[r2SCAN+rVV10 shifted to the HSE06 gap] C8H8Cu2Mo4N4O13 [P-1]: theoretical onset above band gap = 0.13 eV, onset of direct absorption at 10 per μm = 2.51 eV, direct absorption at 589 nm = 2.4 per μm, efficiency of an ideal solar cell 0.5 μm thick by direct absorption = 20.7 %
[r2SCAN shifted to the HSE06 gap] Ag4 Ca1 F6 [P1, no. 1]: theoretical onset above band gap = 0.45 eV, onset of direct absorption at 10 per μm = 4.77 eV, direct absorption at 589 nm = 0.00 per μm, efficiency of an ideal solar cell 0.5 μm thick by direct absorption = 5.9 %
[r2SCAN shifted to the HSE06 gap] Ge8 Na15 P1 Sn1 [Cmcm, no. 63]: theoretical onset above band gap = 0.43 eV, onset of direct absorption at 10 per μm = 1.19 eV, direct absorption at 589 nm = 37 per μm, efficiency of an ideal solar cell 0.5 μm thick by direct absorption = 1.8 %
[r2SCAN shifted to the HSE06 gap] H5 Os1 Y1 [Cmcm, no. 63]: theoretical onset above band gap = 0.08 eV, onset of direct absorption at 10 per μm = 2.66 eV, direct absorption at 589 nm = 0.00 per μm, efficiency of an ideal solar cell 0.5 μm thick by direct absorption = 10.0 %